Computed values

crystal, system, theory, remark, Arrhenius activation energy of molecular desorption (250 °C) [eV], log10 of the rate constant of molecular desorption in s⁻¹ (150 °C), log10 of the rate constant of molecular desorption in s⁻¹ (250 °C)
amorphous SiO2 with 4.1 OH per nm², "tricarbonyl(2,3-dimethylbutadiene)ruthenium adsorbed on a full inhibitor layer of bis(dimethylamino)dimethylsilane (bound by SiMe2(NMe2)2 + H* → SiC4H12N* + C2H7N; 2.1 per nm²), 1.45 nm² cell", transition-state theory on rev-vdW-DF2//r2SCAN+rVV10, not checked against measurements; one patch of a glass that a learned potential made; the slab has a lower form; with estimated vibrations, 0.57, 11.7, 13.0